First-principles data

HSE06 predicts that substitutional niobium on the titanium site in rhombohedral TiBaO3 (space group No. 160) (remark: a further charge may be stable; this method missed its lab check) has an upper limit of the stable charge-state range of 1 e and a lower limit of the stable charge states of 0.00 e.